Computed values

Task: estimate the r2SCAN meta-GGA result for Ca2ScPaN4 in P2/m.
Answer: mean electron mass 0.56 electron masses

Task: estimate the r2SCAN+rVV10 result for C14H6CuN7 in C2221.
Answer: mean Bader basin volume (Cu) 12.4 Å³, mean Bader basin volume (C) 10.1 Å³, mean Bader basin volume (N) 21.1 Å³ and mean Bader basin volume (H) 6.6 Å³

Q: What does r2SCAN+rVV10 give for Mg4MnSe5 in I-4?
A: The hole mass (in the ab plane) is 2.1 m_e and the hole mass (along c) is 3.7 m_e.

Task: estimate the r2SCAN meta-GGA result for As2MnPd8 in Cm.
Answer: resistivity times mean free path along worst axis 28.4 ×10⁻¹⁶ Ω m²

Task: estimate the r2SCAN+rVV10 shifted to the HSE06 gap result for Cs2FeNiS4 in Fddd.
Answer: refractive index at 589 nm (along a) 2.49, refractive index at 589 nm (along b) 2.89 and refractive index at 589 nm (along c) 2.66

Q: What does r2SCAN meta-GGA give for Cr2N7Sr5 in P-1?
A: The mean Bader basin volume (Sr) is 17.7 Å³, the mean Bader basin volume (Cr) is 8.0 Å³ and the mean Bader basin volume (N) is 17.5 Å³.

Task: estimate the r2SCAN+U shifted to the HSE06 gap result for CsMn3O6 in C2.
Answer: refractive index at long wavelengths 2.04, electronic permittivity 4.14, refractive index at 589 nm 2.12, birefringence at long wavelengths 0.335, birefringence at 589 nm 0.399 and onset of direct absorption at 1 per μm 2.69 eV

Task: estimate the r2SCAN meta-GGA result for Al4InSc5 in P4/mmm.
Answer: mean Bader basin volume (Sc) 12.8 Å³, mean Bader basin volume (In) 29.7 Å³ and mean Bader basin volume (Al) 26.0 Å³

Task: estimate the r2SCAN+U+rVV10 result for CsFe2I8Tl in P-3.
Answer: band centre from the valence band top (filled shells, Fe 3d) -5.55 eV, electrons per atom (filled shells, I 5p) 5.4 and band centre from the valence band top (filled shells, I 5p) -1.56 eV

Task: estimate the r2SCAN meta-GGA result for Ba3Ca2Mg7 in R-3m.
Answer: colour CIELAB (L*) 81, colour CIELAB (a*) 0.00, colour CIELAB (b*) 0.00 and colour CIELAB (C*) 1

Q: What does r2SCAN meta-GGA give for CsPdGaF6 in P312?
A: The hole mass (in the ab plane) is 39 m_e.

Task: estimate the r2SCAN meta-GGA result for Sc5Ag in Cm.
Answer: nearest neighbours (Sc–Ag) 2.75 Å and nearest neighbours (Sc–Sc) 3.14 Å